Calculated properties

## clean Co(0001), reaction HfCl4 → HfCl3* + Cl*, lateral cell area: 0.84 nm²
r2SCAN+rVV10 results
remark: not checked against measurements
energy of the adsorbed products relative to the separated reactants: -2.23 eV